Computed values

harmonic transition-state theory on RPBE//rev-vdW-DF2 run on SiFCH3* → SiCH3* + F* on Ru(0001) finished: log10 of the forward rate constant in s⁻¹ (200 °C) = 3.5, log10 of the forward rate constant in s⁻¹ (300 °C) = 5.1, log10 of the forward rate constant in s⁻¹ (400 °C) = 6.2, log10 of the backward rate constant in s⁻¹ (300 °C, per site at unit coverages) = 9.8
harmonic transition-state theory on optB88-vdW//rev-vdW-DF2 run on reaction MoI2* + H* → MoI* + HI* on the Mo(111) surface (remark: the same calculation in rev-vdW-DF2 missed its lab check on barriers; a much lower path may exist; no saddle was found on the path) finished: log10 of the forward rate constant in s⁻¹ (200 °C, per site at unit coverages) = -15.0, log10 of the forward rate constant in s⁻¹ (300 °C, per site at unit coverages) = -9.5, log10 of the forward rate constant in s⁻¹ (400 °C, per site at unit coverages) = -5.6, log10 of the backward rate constant in s⁻¹ (300 °C, per site at unit coverages) = 11.4
harmonic transition-state theory on RPBE//rev-vdW-DF2 run on Ti(N(CH3)2)(NH)(ad) → Ti(NH)(ad) + N(CH3)2(ad) on TiN(100) (N/Ti termination) (remark: an earlier saddle may be higher) finished: log10 of the forward rate constant in s⁻¹ (200 °C) = -3.4, log10 of the forward rate constant in s⁻¹ (300 °C) = -0.6, log10 of the forward rate constant in s⁻¹ (400 °C) = 1.5, log10 of the backward rate constant in s⁻¹ (300 °C, per site at unit coverages) = 10.3
harmonic transition-state theory on r2SCAN+rVV10//rev-vdW-DF2 run on surface reaction SiF3* → SiF2* + F* on the Ni-terminated δ-Ni2Si(100) surface (axes b < a < c) (remark: the same calculation in rev-vdW-DF2 missed its lab check on barriers) finished: log10 of the forward rate constant in s⁻¹ (200 °C) = 1.9, log10 of the forward rate constant in s⁻¹ (300 °C) = 3.8, log10 of the forward rate constant in s⁻¹ (400 °C) = 5.2, log10 of the backward rate constant in s⁻¹ (300 °C, per site at unit coverages) = 9.1
harmonic transition-state theory on optB88-vdW//rev-vdW-DF2 run on reaction IrO(MeCp)* → IrO* + (MeCp)* on Ir(211) (remark: the same calculation in rev-vdW-DF2 missed its lab check on barriers) finished: log10 of the forward rate constant in s⁻¹ (200 °C) = 10.6, log10 of the forward rate constant in s⁻¹ (300 °C) = 11.0, log10 of the forward rate constant in s⁻¹ (400 °C) = 11.3, log10 of the backward rate constant in s⁻¹ (300 °C, per site at unit coverages) = 1.8
harmonic transition-state theory on RPBE//rev-vdW-DF2 run on the reaction CH3NCH2* → CH3NCH* + H* on Al/Ni-terminated NiAl(110) finished: log10 of the forward rate constant in s⁻¹ (200 °C) = 8.8, log10 of the forward rate constant in s⁻¹ (300 °C) = 9.5, log10 of the forward rate constant in s⁻¹ (400 °C) = 10.1, log10 of the backward rate constant in s⁻¹ (300 °C, per site at unit coverages) = 7.8, log10 of the reaction probability per collision from the gas (300 °C) = -7.5
harmonic transition-state theory on RPBE//rev-vdW-DF2 run on reaction Rh(MeCp)(chd)* + O* → Rh(cyclo[CH2CHCHCHCHCH])(MeCp)* + OH* on Rh(111), chd: 1,3-cyclohexadiene finished: log10 of the forward rate constant in s⁻¹ (200 °C, per site at unit coverages) = 0.7, log10 of the forward rate constant in s⁻¹ (300 °C, per site at unit coverages) = 2.8, log10 of the forward rate constant in s⁻¹ (400 °C, per site at unit coverages) = 4.2, log10 of the backward rate constant in s⁻¹ (300 °C, per site at unit coverages) = -1.7
harmonic transition-state theory on r2SCAN+rVV10//rev-vdW-DF2 run on elementary step Al(CH3CH(CH2)CH3)I* → AlI* + CH3CH(CH2)CH3* over γ-TiAl(110) with Al termination (remark: the same calculation in rev-vdW-DF2 missed its lab check on barriers; the slab's lower magnetic state isn't used) finished: log10 of the forward rate constant in s⁻¹ (200 °C) = 7.7, log10 of the forward rate constant in s⁻¹ (300 °C) = 8.5, log10 of the forward rate constant in s⁻¹ (400 °C) = 9.1, log10 of the backward rate constant in s⁻¹ (300 °C, per site at unit coverages) = 11.6
harmonic transition-state theory on RPBE//rev-vdW-DF2 run on dissociation of adsorbed CNH into adsorbed CN and an adsorbed H atom on Si-terminated MnP-type RhSi(011) (axes b < a < c) finished: log10 of the forward rate constant in s⁻¹ (200 °C) = 6.5, log10 of the forward rate constant in s⁻¹ (300 °C) = 7.9, log10 of the forward rate constant in s⁻¹ (400 °C) = 8.9, log10 of the backward rate constant in s⁻¹ (300 °C, per site at unit coverages) = 2.2
harmonic transition-state theory on optB88-vdW//rev-vdW-DF2 run on Mo(NH2)(PF3)3* → Mo(NH)(PF3)3* + H* on the Mo/N-terminated β-Mo2N(001) surface (remark: the same calculation in rev-vdW-DF2 missed its lab check on barriers) finished: log10 of the forward rate constant in s⁻¹ (200 °C) = -2.0, log10 of the forward rate constant in s⁻¹ (300 °C) = 0.6, log10 of the forward rate constant in s⁻¹ (400 °C) = 2.5, log10 of the backward rate constant in s⁻¹ (300 °C, per site at unit coverages) = 2.5
harmonic transition-state theory on optB88-vdW//rev-vdW-DF2 run on the reaction AlHCl2* → AlHCl* + Cl* on Al-terminated Al3Ta(110) (remark: the same calculation in rev-vdW-DF2 missed its lab check on barriers) finished: log10 of the forward rate constant in s⁻¹ (200 °C) = 7.1, log10 of the forward rate constant in s⁻¹ (300 °C) = 8.1, log10 of the forward rate constant in s⁻¹ (400 °C) = 8.8, log10 of the backward rate constant in s⁻¹ (300 °C, per site at unit coverages) = 12.6, log10 of the reaction probability per collision from the gas (300 °C) = 0.0
harmonic transition-state theory on RPBE//rev-vdW-DF2 run on surface reaction Hf(NH)Cl4* + H* ⟶ Hf(NH)Cl3* + HCl* on the Hf/N-terminated HfN(100) slab (remark: the program warned about an electronic state; only an estimate, as no saddle converged; a reactant or product has no intact minimum) finished: log10 of the forward rate constant in s⁻¹ (200 °C, per site at unit coverages) = -15.7, log10 of the forward rate constant in s⁻¹ (300 °C, per site at unit coverages) = -10.5, log10 of the forward rate constant in s⁻¹ (400 °C, per site at unit coverages) = -7.0